DFT results

At the DFT-HSE06 level, Ti3O5 (trititanium pentoxide) in Cmcm shows a net spin moment of 0.00 Bohr magnetons per atom.